{"compound": "MIM structure with a monoclinic HfO₂(010) dielectric and TiN(001) electrodes", "system": "O atom (bonded to 3 Hf at 2.02 to 2.26 Å; 2.4 Å from the defect's centre; 4.5 Å into the monoclinic HfO2(010) from the electrode's outer plane) at an O vacancy (4.4 Å into the monoclinic HfO2(010) from the electrode's outer plane) in a stack", "method": "PBEsol ΔSCF on r²SCAN geometries", "remark": "atoms' shifts narrowly missed their lab check; one small model of the interface; the stack has a lower, rebuilt form; the oxide's binding energies are probably too high", "O 1s BE (vs. E_F, calibrated to one measured line) [eV]": 531.08}